DFT results

compound & space group & method & bulk modulus [GPa] \\
\hline
Fe$_{3}$Rh$_{4}$Ge & #123 & r²SCAN & 219 \\